First-principles data

- α-trisilicon tetranitride (P31c), B_N, on the 2a site with 3 Si neighbours at a mean 1.73 Å: r2SCAN distance from the B atom to its nearest neighbour, Si (charge -1) 1.84 Å, displacement of the B atom from the lattice site (charge -1) 0.05 Å, distance from the B atom to its nearest neighbour, Si (charge -2) 1.78 Å, displacement of the B atom from the lattice site (charge -2) 0.05 Å
- 4H-carborundum, B_C, on the 2a site with 4 Si neighbours at a mean 1.89 Å: DD-RSH-CAM distance from the B atom to its nearest neighbour, Si (charge +1) 1.93 Å, displacement of the B atom from the lattice site (charge +1) 0.06 Å, distance from the B atom to its nearest neighbour, Si (charge 0) 1.92 Å, displacement of the B atom from the lattice site (charge 0) 0.05 Å